Within r2SCAN+rVV10, the reaction N-H* + Si2Cl6 → N-Si(SiCl3)Cl2* + HCl (first ligand exchange; SiCl3 = trichlorosilyl) on NH-terminated TiN(111) with NH at every N site of the next layer (0.93 nm² cell) is found to have a d(Si-N) of the new bond, product of 1.71 Å.